Computed values

baddeleyite-type HfO2, complex formed by C replacing O and N replacing O, charge +2, spin 1/2, on the O site with 3 Hf at a mean 2.08 Å and the O site with 3 Hf at a mean 2.08 Å, about C1 symmetry, nucleus: O with 4 Hf at 2.12 to 2.25 Å, 2.59 Å from the atom with the most spin by DD-PBE0 on HSE06 geometries → isotropic hyperfine parameter a for ¹⁷O -12.8 MHz, uniaxial hyperfine constant b of the oxygen-17 nucleus (A∥ = a + 2b) -2.84 MHz, ¹⁷O NQCC -0.93 MHz, net unpaired spin inside the atomic Voronoi polyhedron 0.022 electrons
alpha-quartz SiO2, C replacing Si, charge +1, C1 symmetry, local vibrational mode: the 2nd highest of 2 by DFT (r2SCAN) (remark: its lab check passed, but had no case like this) → ¹²C→¹³C isotope shift of the harmonic frequency for the defect's C atom -38.2 cm-1